Computed values

crystal  space group  case  method  remark  E_surf [J m-2]
tetragonal Ni8U  I4/mmm  (110) face, NM calculation  r2SCAN  -  2.23
monoclinic GeC6As2H18Cl4  P21/c  (100) face  r²SCAN+rVV10  -  0.12
monoclinic Bi5TeY6  C2/m  (131) face  r²SCAN+rVV10  -  0.66
MnCo2Al4  R-3m  (11-20) surface  r2SCAN  -  1.95
triclinic Ag7AuLa8O16  P-1  (120) face  r2SCAN  -  0.57
eta6-Cu5Sn4  -  (010) face  r2SCAN  -  0.83
monoclinic AlGa3N4  Pm  (011) face  r2SCAN  -  2.01
NaBa7W8O32  I-4  (101) surface  r2SCAN  perhaps lowered by a distortion  0.51
tetragonal Ag2Ti3  I4/mmm  (001) face  r2SCAN  -  0.92
orthorhombic GeSc  Cmcm  (101) face  r2SCAN  -  1.09
tetragonal GaTa2  I4/mcm  (112) face  r2SCAN  -  2.45
hexagonal AgO2Y  P63/mmc  (20-21) face  r2SCAN  may be polar  1.04
Ag5Au3S4  P1  (100) surface  r2SCAN  -  0.22
monoclinic Ga2Li2Se3Te  C2  (20-1) face  r2SCAN  -  0.43
α-Ge3N4  -  (21-30) face  r2SCAN  may be polar  2.17
YPd  Cmcm  (010) surface  r2SCAN  -  1.04
orthorhombic Er3InS6  Cmc21  (110) face  r2SCAN  -  0.55
trigonal N3Y2Zr  P-3m1  (10-12) face  r2SCAN  -  1.27
tetragonal Ca7O24SnTi8  I-4m2  (112) face  r2SCAN  -  1.30
tetragonal Ac2SnTe  I41/amd  (101) face  r²SCAN+rVV10  -  0.78
Sc5Pb3  P63/mcm  (0001) surface  r²SCAN+rVV10  -  1.17
monoclinic Cr5P3Zr  P21/m  (001) face  r2SCAN  -  1.68
cubic Cr3NTa3  Fd-3m  (331) face  r²SCAN+rVV10  -  3.21
monoclinic GaMg2N4P  Pc  (010) face  r2SCAN  -  1.63
pyrite-type CdSe2  Pa-3  (100) surface  r2SCAN  -  0.27
cubic B12Hf  Fm-3m  (210) face  r2SCAN  -  2.85
hexagonal Al2CaCu3  P6/mmm  (30-31) face  r2SCAN  -  1.30
hexagonal CrGe3Pr  P63/mmc  (20-21) face  r2SCAN  -  0.97
monoclinic O9Ta3Y  P21/m  (102) face  r2SCAN  -  1.07
tetragonal GaHf4P  P4/mcc  (111) face  r²SCAN+rVV10  -  2.40
antipovite (Cu5O10P2)  -  (1-11) face  r²SCAN+U  -  0.81
cubic NTi3Zn2  P4132  (111) face  r2SCAN  -  2.09